First-principles data

When NiSnF<sub>6</sub> (space group #148) is calculated with r2SCAN+U, the density is 4.67 g/cm³ and the energy above competing phases is -72 meV/atom.